Simulation summary

## a-In-Zn-O (cation ratio In:Zn = 1:5), O atom (bonded to 4 Zn; 2.98 Å from the defect) (the lower in coupling of 2 such) at interstitial H (charge -1; as a hydroxyl; nearest metals Zn at 2.3 Å, Zn at 2.5 Å, Zn at 2.5 Å, Zn at 2.5 Å and In at 2.8 Å)
LAK on r2SCAN geometries results
remark: such values missed their lab check; a learned potential made the glass; it may ionize in a larger cell; metals trap two of the electrons, and in HSE06 such forms are almost never as stable as charge +1; includes a lasting rearrangement of the glass
nuclear quadrupole coupling constant C_Q of ¹⁷O: -2.77 MHz

## a-In-Ga-O (cation ratio In:Ga = 2:1), O atom (bonded to 4 In; 2.47 Å from the defect) at interstitial H (charge -1; as H on metal; nearest metals Ga at 1.7 Å, In at 1.9 Å, Ga at 3.0 Å, In at 3.2 Å and In at 3.4 Å)
HSE06 on r2SCAN geometries results
remark: such values missed their lab check; a learned potential made the glass; the structure isn't a minimum in HSE06; usually not the lowest form at this charge
nuclear quadrupole coupling constant C_Q of ¹⁷O: -2.50 MHz

## a-In-Zn-O (cation ratio In:Zn = 1:3), O atom (bonded to 4 Zn at 2.00 to 2.15 Å), quenched, defect-free, sample ID 7
HSE06 on r2SCAN geometries results
remark: such values missed their lab check; a learned potential made the glass
nuclear quadrupole coupling constant C_Q of ¹⁷O: -2.03 MHz

## amorphous 1:4:1 indium-gallium-zinc oxide, O atom (bonded to 3 Ga; 2.70 Å from the defect) at interstitial H (charge -1; as a hydroxyl; nearest metals Ga at 2.5 Å, Ga at 2.5 Å, Ga at 2.7 Å, Ga at 2.9 Å and Zn at 2.9 Å)
HSE06 on r2SCAN geometries results
remark: such values missed their lab check; a learned potential made the glass; metals trap two of the electrons, and in HSE06 such forms are almost never as stable as charge +1; includes a lasting rearrangement of the glass
nuclear quadrupole coupling constant C_Q of ¹⁷O: 4.28 MHz

## a-In-Ga-O (cation ratio In:Ga = 3:1), O atom (bonded to 4 In; 3.04 Å from the defect) at an O vacancy (charge 0; the missing O was bonded to 4 In; nearest metals In at 1.5 Å, In at 2.2 Å, In at 2.2 Å, In at 2.5 Å and In at 3.7 Å)
HSE06 on r2SCAN geometries results
remark: such values missed their lab check; a learned potential made the glass
nuclear quadrupole coupling constant C_Q of ¹⁷O: -2.00 MHz

## a-Ga-Zn-O (cation ratio Ga:Zn = 5:1), O atom (of a hydroxyl; neighbours Ga at 1.92 Å (which has 5 O), Ga at 1.94 Å (4 O); H at 0.988 Å; 0.99 Å from the defect) at an O vacancy holding two H (charge +2; as one H on metal and a hydroxyl; the missing O was bonded to 3 Ga; nearest metals Ga at 1.9 Å, Ga at 2.0 Å, Ga at 2.1 Å, Zn at 3.0 Å and Ga at 3.1 Å)
HSE06 on r2SCAN geometries results
remark: such values missed their lab check; a learned potential made the glass
nuclear quadrupole coupling constant C_Q of ¹⁷O: 7.12 MHz
EFG tensor asymmetry: 0.48

## amorphous 1:3:6 indium-gallium-zinc oxide, O atom (of a hydroxyl; neighbours Ga at 1.92 Å (which has 3 O), Zn at 2.09 Å (4 O), Zn at 2.11 Å (4 O); H at 0.984 Å; 0.98 Å from the defect) at an O vacancy holding two H (charge +2; as one H on metal and a hydroxyl; the missing O was bonded to 1 Ga and 3 Zn; nearest metals Ga at 1.6 Å, Zn at 2.1 Å, Zn at 2.1 Å, Zn at 2.6 Å and In at 3.4 Å)
r2SCAN results
remark: such values missed their lab check; a learned potential made the glass
nuclear quadrupole coupling constant C_Q of ¹⁷O: -5.09 MHz
EFG tensor asymmetry: 0.50

## a-In-Zn-O (cation ratio In:Zn = 5:1), O atom (bonded to 3 In and 1 Zn; 3.91 Å from the defect) at an O vacancy holding one H (charge +1; as H on metal; the missing O was bonded to 4 In; nearest metals In at 2.0 Å, In at 2.4 Å, In at 2.4 Å, In at 2.9 Å and In at 3.4 Å)
LAK on r2SCAN geometries results
remark: such values missed their lab check; a learned potential made the glass
nuclear quadrupole coupling constant C_Q of ¹⁷O: 2.21 MHz

## a-In-Zn-O (cation ratio In:Zn = 1:1), O atom (bonded to 1 In and 3 Zn at 1.96 to 2.13 Å), quenched, defect-free, sample ID 6
HSE06 on r2SCAN geometries results
remark: such values missed their lab check; a learned potential made the glass; the sign means little, as η is near 1
nuclear quadrupole coupling constant C_Q of ¹⁷O: -2.26 MHz

## a-Ga-Zn-O (cation ratio Ga:Zn = 1:5), O atom (bonded to 2 Ga and 1 Zn; 2.88 Å from the defect) at an O vacancy (charge 0; the missing O was bonded to 1 Ga and 3 Zn; nearest metals Ga at 1.6 Å, Zn at 1.7 Å, Zn at 2.6 Å, Zn at 2.8 Å and Ga at 3.2 Å)
LAK on r2SCAN geometries results
remark: such values missed their lab check; a learned potential made the glass
nuclear quadrupole coupling constant C_Q of ¹⁷O: 5.30 MHz

## amorphous InGaZnO<sub>4</sub>, O atom (bonded to 2 In and 2 Zn; 2.59 Å from the defect) at an O vacancy holding one H (charge -1; as H on metal; the missing O was bonded to 1 In, 1 Ga and 1 Zn; nearest metals Ga at 1.7 Å, Zn at 1.7 Å, In at 2.4 Å, Ga at 2.6 Å and In at 2.9 Å)
r2SCAN results
remark: such values missed their lab check; a learned potential made the glass; it may ionize in a larger cell; metals trap two of the electrons, and in HSE06 such forms are almost never as stable as charge +1
nuclear quadrupole coupling constant C_Q of ¹⁷O: 1.32 MHz
EFG tensor asymmetry: 0.85

## amorphous 3:1:1 indium-gallium-zinc oxide, O atom (bonded to 2 In, 1 Ga and 1 Zn; 2.62 Å from the defect) at an O vacancy holding two H (charge +2; as one H on metal and a hydroxyl; the missing O was bonded to 1 In and 2 Ga; nearest metals Ga at 1.9 Å, Ga at 2.2 Å, In at 2.8 Å, In at 3.4 Å and In at 3.5 Å)
HSE06 on r2SCAN geometries results
remark: such values missed their lab check; a learned potential made the glass
nuclear quadrupole coupling constant C_Q of ¹⁷O: -2.96 MHz